We ran r²SCAN on CaZnSi (space group P63/mmc) and found that its atomic volume is 21 Å³ per atom.